DFT results

| formula | space group | system | method | result |
|---|---|---|---|---|
| tetragonal Sr₂Zr₂Sb₂OF₂ | I4/mmm, No. 139 | - | r2SCAN meta-GGA | cell volume per atom 21.6 Å3/atom |
| monoclinic RbAg₃S₂ | C2/m, No. 12 | - | HSE06 hybrid DFT | calculated Eg (direct) 1.23 eV; calculated SOC-corrected band gap 1.15 eV |
| tetragonal Hf₃RuZn₂ | P4/mmm, No. 123 | - | r2SCAN meta-GGA | ε″ (interband, 0.5 eV) 44; ε″ (interband, 0.75 eV) 33; ε″ (interband, 1 eV) 27; ε″ (interband, 1.25 eV) 26; ε″ (interband, 1.5 eV) 31; ε″ (interband, 2 eV) 30 |
| monoclinic CeRuIn | C2/m, No. 12 | 99Ru Mössbauer effect | r2SCAN meta-GGA | chemical isomer shift of Ru relative to ruthenium metal -0.47 mm/s; e²qQ for Ru 1.75 mm/s; electric field gradient (EFG) Vzz at ruthenium nuclei 22.6 ×10²¹ V/m²; Ru-site field-gradient asymmetry parameter 0.48 |
| ScTi4Se8 | C2 | - | r2SCAN meta-GGA | average net Bader charge per Sc atom 1.78 e; average net Bader charge per Ti atom 1.64 e; average net Bader charge per Se atom -1.04 e |
| tetragonal MnTi₄N₅ | I4/mmm, No. 139 | - | r2SCAN meta-GGA | cell volume per atom 9.5 Å3/atom |
| monoclinic Cs₂Li₂HfS₄ | C2/m, No. 12 | - | r2SCAN meta-GGA | hole eff. mass (b direction) 0.52 m₀; a-axis hole mass mh,a 1.3 m₀; effective mass of holes along c* 9.1 m₀ |
| K3La2YSe6 | C2/m | - | HSE06 hybrid DFT | calculated energy gap 2.92 eV |